Computed values

In3Ga5P2As6 (R3m) (-0.8% biaxial strain in the (0001) plane) was studied in MACE-MPA-0+D3(BJ) (machine-learned potential), where its frequency of the lowest Γ-point optical mode (negative values denote imaginary frequencies) equals 23.89 1/cm.
Within SevenNet-l3i5 (machine-learned potential), Sc3Ni2Zn (P4/mmm) is found to have a frequency of the lowest Γ-point optical mode (negative values denote imaginary frequencies) of 69.11 1/cm.
Within GGA-PBEsol, YZrPd2 (Amm2) is found to have a frequency of the lowest Γ-point optical mode (negative values denote imaginary frequencies) of 94.53 1/cm.
Within PET-MAD-S 1.6+D3(BJ) (machine-learned potential), Ag2CdSiTe4 (I-42m) (constrained to the Ag2CdGeTe4 lattice) is found to have a frequency of the lowest Γ-point optical mode (negative values denote imaginary frequencies) of 34.56 1/cm.
Within GGA-PBEsol, CdSnSb2 (I-42d) ((100) biaxial strain, ε_∥ = +2.4%, ε_⊥ = 0) is found to have a frequency of the lowest Γ-point optical mode (negative values denote imaginary frequencies) of 36.29 1/cm.
Within rVV10, Ge2SnS3Se3 (P3m1) is found to have a frequency of the lowest Γ-point optical mode (negative values denote imaginary frequencies) of 20.68 1/cm.
LaBiO2Se (P2_1/m) (uniaxial strain ε = -1.5% along [001]) was studied in r2SCAN meta-GGA, where its frequency of the lowest Γ-point optical mode (negative values denote imaginary frequencies) equals 60.27 1/cm, its one-third of the trace of the high-frequency dielectric tensor equals 6.493 and its long-wavelength index of refraction (isotropic average) equals 2.548.
TiAg3 (P63/mmc) (+1% biaxial strain in the (0001) plane) was studied in GGA-PBEsol, where its frequency of the lowest Γ-point optical mode (negative values denote imaginary frequencies) equals 64.02 1/cm.
Within GGA-PBEsol, InGaAl2O6 (R3m) is found to have a frequency of the lowest Γ-point optical mode (negative values denote imaginary frequencies) of 95.81 1/cm, a one-third of the trace of the high-frequency dielectric tensor of 3.956, a long-wavelength index of refraction (isotropic average) of 1.989 and a refractive index difference n_e − n_o of -0.029.
V2SiO5 (I41/amd) (-4.5% uniaxial strain along [001]) was studied in MACE-MPA-0 (machine-learned potential), where its frequency of the lowest Γ-point optical mode (negative values denote imaginary frequencies) equals 102.3 1/cm.
NaBiSe2 (R-3m) (constrained to the NaErSe2 lattice) was studied in GGA-PBEsol, where its frequency of the lowest Γ-point optical mode (negative values denote imaginary frequencies) equals 87.03 1/cm.
Al2SiTe (I-42d) (+2.25% shear strain between [001] and [100]) was studied in GGA-PBEsol, where its frequency of the lowest Γ-point optical mode (negative values denote imaginary frequencies) equals 69.24 1/cm.
Within GGA-PBEsol, Li2LaBiTe4 (P2/m) is found to have a frequency of the lowest Γ-point optical mode (negative values denote imaginary frequencies) of 30.99 1/cm, a one-third of the trace of the high-frequency dielectric tensor of 12.42 and a long-wavelength index of refraction (isotropic average) of 3.524.
Within r2SCAN meta-GGA, TaW3Mo4 (Pmmm) (constrained to the TaNb3Mo4 lattice) is found to have a frequency of the lowest Γ-point optical mode (negative values denote imaginary frequencies) of 93.67 1/cm.
Within GGA-PBEsol, TaTiNbAu (P4mm) (constrained to the HfTiNbAu lattice) is found to have a frequency of the lowest Γ-point optical mode (negative values denote imaginary frequencies) of 89.12 1/cm.
Within DFT-LDA, RuPt5 (Cmmm) is found to have a frequency of the lowest Γ-point optical mode (negative values denote imaginary frequencies) of 105.7 1/cm.
Hg3Zn4S7 (I-4m2) was studied in GGA-PBEsol, where its frequency of the lowest Γ-point optical mode (negative values denote imaginary frequencies) equals 13.50 1/cm, its lattice thermal conductivity at 300 K, averaged over x, y and z equals 3.064 W m⁻¹ K⁻¹, its lattice thermal conductivity perpendicular to the c axis at 300 K equals 3.830 W m⁻¹ K⁻¹ and its average lattice thermal conductivity of the isotopically pure crystal at 300 K equals 3.135 W m⁻¹ K⁻¹.
Within r2SCAN meta-GGA, AgSb3O6 (P2/m) is found to have a frequency of the lowest Γ-point optical mode (negative values denote imaginary frequencies) of -215.4 1/cm.
Ni7Ag (Fm-3m) (constrained to the Pd7Ag lattice) was studied in HSE06 hybrid DFT, where its frequency of the lowest Γ-point optical mode (negative values denote imaginary frequencies) equals 70.31 1/cm.
Within GGA-PBEsol, LaAuGa2 (R-3m) (under biaxial strain of -1.5% in the (0001) plane) is found to have a frequency of the lowest Γ-point optical mode (negative values denote imaginary frequencies) of 76.07 1/cm.
Within GGA-PBEsol, Be3ZnS2Se2 (R3m) (under biaxial strain of -4.5% in the (0001) plane) is found to have a frequency of the lowest Γ-point optical mode (negative values denote imaginary frequencies) of 56.34 1/cm, a one-third of the trace of the high-frequency dielectric tensor of 6.239, a long-wavelength index of refraction (isotropic average) of 2.498 and a refractive index difference n_e − n_o of 0.074.
BaRu2Sn (R-3m) was studied in r2SCAN meta-GGA, where its frequency of the lowest Γ-point optical mode (negative values denote imaginary frequencies) equals 43.60 1/cm.
Within HSE06 hybrid DFT, Mg5Y (Cmmm) (under +3.6% shear between [001] and [100]) is found to have a frequency of the lowest Γ-point optical mode (negative values denote imaginary frequencies) of 135.0 1/cm.
BaPdInAl (R3m) was studied in GGA-PBEsol, where its frequency of the lowest Γ-point optical mode (negative values denote imaginary frequencies) equals 69.64 1/cm, its phonon-limited in-plane resistivity ρ_ab at 300 K equals 40.78 micro-ohm cm, its phonon-limited resistivity along the c axis at 300 K equals 145.9 micro-ohm cm, its electron-phonon coupling constant λ equals 0.892 and its electron mean free path at 300 K equals 3.501 nm.
Cd2Zn2STe3 (Pm) (constrained to the Hg2Zn2STe3 lattice) was studied in r2SCAN meta-GGA, where its frequency of the lowest Γ-point optical mode (negative values denote imaginary frequencies) equals 25.36 1/cm.
BaSr3Ni4Si4 (I4mm) (at 2 GPa) was studied in GGA-PBEsol, where its frequency of the lowest Γ-point optical mode (negative values denote imaginary frequencies) equals 83.51 1/cm.
Y2Cl2I3Br (P1) was studied in DFT-LDA, where its frequency of the lowest Γ-point optical mode (negative values denote imaginary frequencies) equals 36.97 1/cm.
CaWS4 (I4_1/a) was studied in GGA-PBEsol, where its frequency of the lowest Γ-point optical mode (negative values denote imaginary frequencies) equals 36.07 1/cm.
Within GGA-PBEsol, Pt2Pd2Mg (Immm) (on the lattice of Pt2Pd2Zn) is found to have a frequency of the lowest Γ-point optical mode (negative values denote imaginary frequencies) of 70.54 1/cm.
Within HSE06 hybrid DFT, BaCaMg2 (P4/mmm) is found to have a frequency of the lowest Γ-point optical mode (negative values denote imaginary frequencies) of 14.29 1/cm.
Ag2ScF5 (Immm) (at a pressure of 3 GPa) was studied in r2SCAN meta-GGA, where its frequency of the lowest Γ-point optical mode (negative values denote imaginary frequencies) equals 74.90 1/cm, its one-third of the trace of the high-frequency dielectric tensor equals 2.899 and its long-wavelength index of refraction (isotropic average) equals 1.703.
In the lab, BaBiO3 (C2/m) shows an electronic permittivity of 5.7. BaBiO3 (R3) was studied in r2SCAN meta-GGA, where its frequency of the lowest Γ-point optical mode (negative values denote imaginary frequencies) equals 90.40 1/cm, its one-third of the trace of the high-frequency dielectric tensor equals 4.722, its long-wavelength index of refraction (isotropic average) equals 2.173 and its refractive index difference n_e − n_o equals -0.267.